First-principles data

crystal  symmetry  functional  result
ordered ZnTe$_{0.5}$Se$_{0.5}$  R3m  r2SCAN+rVV10  mean Zn Bader volume 15.7 Å³; mean Te Bader volume 37.5 Å³; mean Se Bader volume 32.1 Å³
Ba$_2$Pd$_{12}$Si$_7$  P-6  r²SCAN  mean Ba Bader volume 22.3 Å³; mean Pd Bader volume 17.7 Å³; mean Si Bader volume 13.3 Å³